Calculated properties

Q: What does AM05 give for ClCu₂N₂Sc (112̄0) in P6̄m2 (9.5 Å thick layer)?
A: The density of states within about 0.2 eV of the Fermi level is 0.721 states/eV per atom.

Task: estimate the RPBE result for In (110) in Im3̄m (10.8 Å thick layer) (remark: doubtful).
Answer: density of states within about 0.2 eV of the Fermi level 0.487 states/eV per atom

Task: estimate the optB88-vdW result for a (001)-oriented film of Ag₂Al₂Cu (thickness ≈ 9 Å, indexed as {110} in the underlying tetragonal cell).
Answer: density of states within about 0.2 eV of the Fermi level 0.304 states/eV per atom

Task: estimate the LDA result for FeB-type SiTi (100) in Pnma (9.7 Å thick layer).
Answer: density of states within about 0.2 eV of the Fermi level 0.554 states/eV per atom

Q: What does PBE give for an isolated sheet of SSe₃SnV in Cm (2-layer)?
A: The density of states within about 0.2 eV of the Fermi level is 0.467 states/eV per atom, the spin polarisation near the Fermi level is 52.67 % and the largest spin moment on one atom is 0.918 μB.

Task: estimate the AM05 result for N₂NbTa in P6̄m2.
Answer: density of states within about 0.2 eV of the Fermi level 0.080 states/eV per atom

Task: estimate the r2SCAN result for GeSiTi (001) in C2/c (10.7 Å thick layer).
Answer: density of states within about 0.2 eV of the Fermi level 0.566 states/eV per atom

Task: estimate the PBEsol result for the (11-20) surface of PtPdNi2Si2 in P3m1 (7.7 Å film).
Answer: density of states within about 0.2 eV of the Fermi level 0.511 states/eV per atom

Q: What does PBEsol give for AlSb (100) in I4̄m2 (5.4 Å thick layer)?
A: The density of states within about 0.2 eV of the Fermi level is 0.328 states/eV per atom.

Q: What does rev-vdW-DF2 give for an isolated sheet of 1T-S₂V (4-layer)?
A: The density of states within about 0.2 eV of the Fermi level is 0.722 states/eV per atom.

Task: estimate the PBE+D3 result for AgCdLi₂ (100) in F4̄3m (11.4 Å thick layer) (remark: doubtful).
Answer: density of states within about 0.2 eV of the Fermi level 0.394 states/eV per atom

Task: estimate the r2SCAN result for the (100) surface of LaRhGe3 in I4mm (4.5 Å film) (remark: doubtful).
Answer: density of states within about 0.2 eV of the Fermi level 0.666 states/eV per atom